DFT results

* Sc2HfAl9 (P4/mmm): DFT-r2SCAN plasma energy ħω_p 5.5 eV, Fermi velocity v_F (rms) 0.80 ×10⁶ m/s, logarithmic average phonon frequency ω_log 26 meV, λ-weighted rms phonon frequency √⟨ω²⟩ 30 meV, product λ⟨ω²⟩ of electron-phonon coupling strength and mean-square phonon energy 240 meV², phonon energy at 50% of the integrated e-ph coupling strength λ 30 meV
* La-Sn compound LaSn2 (Cmmm, orthorhombic): PBEsol+SOC plasma energy ħω_p 4.1 eV, Fermi velocity v_F (rms) 0.57 ×10⁶ m/s, N_↑(E_F) + N_↓(E_F) 0.55 per eV per atom, electron-phonon coupling strength 0.53, λ_tr 0.55, energy below which phonons contribute 50% of the transport coupling constant λ_tr 8.9 meV
* MnCoRhGe (manganese cobalt rhodium germanide) (F-43m, cubic): DFT-PBEsol plasma frequency of the majority-spin carriers 4.7 eV, majority-spin density of states at the Fermi level 0.26 per eV per atom, majority-spin electron–phonon coupling constant λ 0.27, transport e-ph coupling strength of majority-spin electrons 0.27
* Pd5AlSi (palladium aluminum silicide) (P4/mmm, tetragonal): DFT-r2SCAN plasma energy ħω_p 5.2 eV, Fermi velocity v_F (rms) 0.78 ×10⁶ m/s, N_↑(E_F) + N_↓(E_F) 0.25 per eV per atom, electron-phonon coupling strength 0.27, λ_tr 0.29, energy below which phonons contribute 50% of the transport coupling constant λ_tr 9.5 meV
* Ti4GeSi3 (P21/m): DFT-r2SCAN plasma energy ħω_p 2.3 eV, Fermi velocity v_F (rms) 0.36 ×10⁶ m/s, N_↑(E_F) + N_↓(E_F) 0.23 per eV per atom, electron-phonon coupling strength 0.12, λ_tr 0.12, energy below which phonons contribute 50% of the transport coupling constant λ_tr 29 meV
* Ir4SiP (P4/mmm, tetragonal): DFT-r2SCAN plasma energy ħω_p 8.5 eV, Fermi velocity v_F (rms) 0.81 ×10⁶ m/s, N_↑(E_F) + N_↓(E_F) 0.61 per eV per atom, electron-phonon coupling strength 0.39, λ_tr 0.43, energy below which phonons contribute 50% of the transport coupling constant λ_tr 16 meV
* Zr3NiN (zirconium nickel nitride) (Cmcm, orthorhombic): DFT-r2SCAN plasma energy ħω_p 3.3 eV, Fermi velocity v_F (rms) 0.38 ×10⁶ m/s, logarithmic average phonon frequency ω_log 20 meV, λ-weighted rms phonon frequency √⟨ω²⟩ 26 meV, product λ⟨ω²⟩ of electron-phonon coupling strength and mean-square phonon energy 210 meV², phonon energy at 50% of the integrated e-ph coupling strength λ 20 meV
* stumpflite (PtSb): PBEsol+SOC a-axis plasma energy 6.2 eV, c-axis plasma frequency 5.7 eV
* Li2PtIn (F-43m): PBEsol+SOC plasma energy ħω_p 6.9 eV, Fermi velocity v_F (rms) 0.88 ×10⁶ m/s, N_↑(E_F) + N_↓(E_F) 0.36 per eV per atom, electron-phonon coupling strength 0.39, λ_tr 0.39, energy below which phonons contribute 50% of the transport coupling constant λ_tr 7.6 meV
* Nb-Au compound Nb3Au2 (I4/mmm, tetragonal): DFT-r2SCAN plasma energy ħω_p 4.3 eV, Fermi velocity v_F (rms) 0.43 ×10⁶ m/s, N_↑(E_F) + N_↓(E_F) 0.66 per eV per atom, electron-phonon coupling strength 0.49, λ_tr 0.48, energy below which phonons contribute 50% of the transport coupling constant λ_tr 19 meV
* Mg-Ta-Ru compound MgTa3Ru4 (I4/mmm, tetragonal): DFT-r2SCAN a-axis plasma energy 3.9 eV, c-axis plasma frequency 2.4 eV
* HfZr2N3 (hafnium zirconium nitride) (P-3m1, trigonal): DFT-r2SCAN plasma energy ħω_p 8.2 eV, Fermi velocity v_F (rms) 0.98 ×10⁶ m/s, N_↑(E_F) + N_↓(E_F) 0.32 per eV per atom, electron-phonon coupling strength 0.86, λ_tr 1.11, energy below which phonons contribute 50% of the transport coupling constant λ_tr 22 meV
* Y2Ga2Te (yttrium gallium telluride) (R-3m, rhombohedral): PBEsol+SOC plasma energy ħω_p 2.7 eV, Fermi velocity v_F (rms) 0.56 ×10⁶ m/s, N_↑(E_F) + N_↓(E_F) 0.21 per eV per atom, electron-phonon coupling strength 0.17, λ_tr 0.18, energy below which phonons contribute 50% of the transport coupling constant λ_tr 18 meV
* La-Rh-Ga compound La2Rh2Ga (Cmce, orthorhombic): DFT-r2SCAN a-axis plasma energy 3.3 eV, b-axis plasma energy 2.8 eV, c-axis plasma frequency 3.6 eV
* niobium triselenide (NbSe3) (P2_1/m, monoclinic): DFT-PBEsol plasma energy ħω_p 1.7 eV, Fermi velocity v_F (rms) 0.37 ×10⁶ m/s, logarithmic average phonon frequency ω_log 13 meV, λ-weighted rms phonon frequency √⟨ω²⟩ 16 meV, product λ⟨ω²⟩ of electron-phonon coupling strength and mean-square phonon energy 130 meV², phonon energy at 50% of the integrated e-ph coupling strength λ 11 meV; vs experimental value: plasma energy 1.15 eV (along chain direction)
* La4RhIn12 (Im-3m): DFT-r2SCAN plasma energy ħω_p 3.3 eV, Fermi velocity v_F (rms) 0.58 ×10⁶ m/s, N_↑(E_F) + N_↓(E_F) 0.33 per eV per atom, electron-phonon coupling strength 0.29, λ_tr 0.29, energy below which phonons contribute 50% of the transport coupling constant λ_tr 11 meV
* Sr-Pt-In compound SrPtIn2 (Cmcm, orthorhombic): PBEsol+SOC a-axis plasma energy 4.2 eV, b-axis plasma energy 3.5 eV, c-axis plasma frequency 4.3 eV
* Ti2V3C4 (titanium vanadium carbide) (C2/m, monoclinic): DFT-r2SCAN plasma energy ħω_p 3.0 eV, Fermi velocity v_F (rms) 0.29 ×10⁶ m/s, logarithmic average phonon frequency ω_log 37 meV, λ-weighted rms phonon frequency √⟨ω²⟩ 49 meV, product λ⟨ω²⟩ of electron-phonon coupling strength and mean-square phonon energy 970 meV², phonon energy at 50% of the integrated e-ph coupling strength λ 34 meV
* LaRu2B2 (lanthanum ruthenium boride) (Fddd, orthorhombic): DFT-r2SCAN a-axis plasma energy 2.1 eV, b-axis plasma energy 3.0 eV, c-axis plasma frequency 3.1 eV
* Hf2GaC (hafnium gallium carbide) (P6_3/mmc, hexagonal): PBEsol+SOC plasma energy ħω_p 4.1 eV, Fermi velocity v_F (rms) 0.61 ×10⁶ m/s, N_↑(E_F) + N_↓(E_F) 0.27 per eV per atom, electron-phonon coupling strength 0.25, λ_tr 0.28, energy below which phonons contribute 50% of the transport coupling constant λ_tr 16 meV
* ThCu2Si2 (I4/mmm): PBEsol+SOC a-axis plasma energy 3.9 eV, c-axis plasma frequency 3.0 eV
* Sc3PtGa5 (P-62m): PBEsol+SOC plasma energy ħω_p 2.6 eV, Fermi velocity v_F (rms) 0.42 ×10⁶ m/s, logarithmic average phonon frequency ω_log 19 meV, λ-weighted rms phonon frequency √⟨ω²⟩ 23 meV, product λ⟨ω²⟩ of electron-phonon coupling strength and mean-square phonon energy 82 meV², phonon energy at 50% of the integrated e-ph coupling strength λ 23 meV
* Ba3Nb4O12 (Im-3m): DFT-r2SCAN plasma energy ħω_p 3.6 eV, Fermi velocity v_F (rms) 0.59 ×10⁶ m/s, logarithmic average phonon frequency ω_log 39 meV, λ-weighted rms phonon frequency √⟨ω²⟩ 47 meV, product λ⟨ω²⟩ of electron-phonon coupling strength and mean-square phonon energy 490 meV², phonon energy at 50% of the integrated e-ph coupling strength λ 43 meV
* CaPd2Si2 (calcium palladium silicide) (I4/mmm, tetragonal): DFT-r2SCAN plasma energy ħω_p 5.3 eV, Fermi velocity v_F (rms) 0.61 ×10⁶ m/s, N_↑(E_F) + N_↓(E_F) 0.50 per eV per atom, electron-phonon coupling strength 0.44, λ_tr 0.48, energy below which phonons contribute 50% of the transport coupling constant λ_tr 14 meV